Computed values

Calculations on I-42d CuAlSe2(110) on P-4m2 AlInP2(112) [zincblende (110)], fit 2 with r2SCAN+rVV10 yield a work of separation of 1.54 J/m², a shortest interfacial contact distance of 2.22 Å and an interface dipole of 0.207 eV.

Calculations on Al2BeO4 in No. 62 (partner: Ni(111)) with r2SCAN+rVV10 yield an interfacial adhesion work W_adh with Ni(111) at the r²SCAN+rVV10 level of 1.32 J/m², a r2SCAN+rVV10 wetting ratio with Ni(111) of 0.27 and a γ_int with Ni(111) (r²SCAN+rVV10) of 3.56 J/m².